Computed values

Ti5Al7 [C2/m], (001) face by r²SCAN -> work function 4.51 eV
Ni4O(OH)4F2 [P4/mbm] by r2SCAN+U -> ⟨γ⟩_Wulff 0.39 J m-2, area fraction of the dominant facet family in the Wulff shape 65 %, Wulff shape flatness 1, elongation of the Wulff shape 2.32, energy of formation for a particle 5 nanometres in size -1.345 eV atom⁻¹
LaPaO4 [Pbcm], (010) face by r²SCAN (remark: a learned potential puts a cut that couldn't be used 0.27 J/m² lower; the crystal distorts in a learned potential) -> electron affinity (semilocal DFT) 1.98 eV, VBM depth below vacuum (semi-local functional) 5.27 eV
Co2Pt7 [P6_3/mcm] by r²SCAN (remark: the magnetic order is undecided) -> largest local moment 2.34 μB, saturation magnetic polarisation Js 0.59 T, absolute DOS spin polarization at EF 35 %, energy of the lowest non-ferromagnetic order relative to the ferromagnetic state 6 meV per magnetic atom
PbCe2ThGe4O16 [C2] by r²SCAN -> shear modulus G 59 GPa, Young's modulus (Y) 159 GPa
CdSnBi2 [I-42d], (114) face by r2SCAN+rVV10 -> surface energy γ 0.50 J m-2
GaHfSe3 [C2/m] by HSE06 -> theoretical bandgap energy 1.14 eV
lead thiohypodiphosphate [P2_1/c] by r²SCAN -> bulk elastic modulus 34 GPa
Hf12Re5Os4Ag5 [P4/m] by r²SCAN -> shear modulus G 79 GPa, Young's modulus (Y) 206 GPa
CoIr [P-3m1] by r²SCAN -> bulk elastic modulus 288 GPa
NaCu9 [P-3] by r2SCAN+rVV10 -> E_f 0.07 eV atom⁻¹
Sr7Mn16GeF48 [P31m] by HSE06 -> mean atomic volume 15.3 Å³ per atom